Computed values

The (10-11) surface of CaBiF6 in R-3 was studied in r²SCAN, where its surface energy equals 0.13 J/m2.

Within r2SCAN+rVV10, the (120) surface of Al4SbAs3 in Pmn21 is found to have a surface energy of 0.82 J/m2.

Within r2SCAN+rVV10, the (110) surface plane of chalcopyrite MgSnP2 is found to have a surface energy of 0.91 J/m2.

Within r²SCAN, the (101) surface plane of Y4GaSe3 in I4/mmm is found to have a surface energy of 0.83 J/m2.

The (100) surface plane of Ni3Cu in Pm-3m was studied in r²SCAN, where its surface energy equals 2.32 J/m2.

The (41-50) surface of Si13C14P in R3 was studied in r²SCAN, where its surface energy equals 2.93 J/m2.

Within r2SCAN+rVV10, the (110) surface plane of MgAs2 in I4122 (remark: may be polar) is found to have a surface energy of 1.06 J/m2.

The (311) surface plane of AuBe2 in Fd-3m was studied in r²SCAN, where its surface energy equals 1.70 J/m2.

The (211) surface plane of TaCu3Po4 in P-43m was studied in r²SCAN, where its surface energy equals 0.42 J/m2.

The (010) surface plane of Sr7Sn3O2 in Cmmm was studied in r²SCAN, where its surface energy equals 0.37 J/m2.

The (100) surface plane of ThIr3B in Pm-3m was studied in r²SCAN, where its surface energy equals 1.77 J/m2.

The (01-18) surface of ScSbS3 in R3m was studied in r2SCAN+rVV10, where its surface energy equals 0.49 J/m2.

Within r²SCAN, the (111) surface plane of YBi7Mo4O24 in P1 is found to have a surface energy of 0.59 J/m2.

The (102) surface plane of HgGa2SiP4 in I-42m was studied in r²SCAN, where its surface energy equals 0.81 J/m2.

The (101) surface plane of CaSnO3 in Pnma was studied in r²SCAN, where its surface energy equals 1.44 J/m2.

Within r2SCAN+rVV10, the (0001) surface plane of Rh3InBi2 in P6/mmm is found to have a surface energy of 0.93 J/m2.

The (010) surface plane of NaMgCl3 in Pnma (alternative termination) was studied in r²SCAN, where its surface energy equals 0.38 J/m2.

The (10-12) surface of Ti3SiC2 in P63/mmc was studied in r²SCAN, where its surface energy equals 2.39 J/m2.

Within r2SCAN+rVV10, the (015) surface plane of Pa3C in Immm (remark: perhaps lowered by a distortion) is found to have a surface energy of 1.81 J/m2.

The (102) surface plane of Zr6ReOs2 in I4/mcm was studied in r²SCAN, where its surface energy equals 2.06 J/m2.

Within r²SCAN, the (10-14) surface plane of Y5Ni2Rh3 in R-3m is found to have a surface energy of 1.33 J/m2.

The (21-31) surface plane of Li2NiPt3 in P-62m was studied in r²SCAN, where its surface energy equals 1.60 J/m2.

The (310) surface plane of Na4Ca(CN2)3 in Im-3m was studied in r²SCAN (remark: may be polar), where its surface energy equals 0.96 J/m2.

The (13-1) surface plane of TcOsGa2AlGe in C2 was studied in r²SCAN (remark: may be polar), where its surface energy equals 1.84 J/m2.

The (01-15) surface plane of NaVO3 in R3c was studied in r2SCAN+rVV10, where its surface energy equals 0.79 J/m2.

The (100) surface of Ti5N2 in C2/c was studied in r²SCAN, where its surface energy equals 2.35 J/m2.

The (110) surface plane of Ti4NbC3N2 in I4/mmm was studied in r²SCAN, where its surface energy equals 1.55 J/m2.

The (010) surface plane of KBaBi in Pnma was studied in r2SCAN+rVV10, where its surface energy equals 0.50 J/m2.

The (100) surface plane of orthorhombic NaTaO3 in Pnma was studied in r²SCAN, where its surface energy equals 1.32 J/m2.

Within r²SCAN, the (001) surface plane of TaGeSi in I4mm is found to have a surface energy of 1.57 J/m2.

The (20-21) surface plane of Re3Ni in P63/mmc (nonmagnetic calculation) was studied in r²SCAN, where its surface energy equals 3.56 J/m2.

The (20-25) surface plane of Ta16CuGa7C4 in R3m was studied in r²SCAN, where its surface energy equals 2.56 J/m2.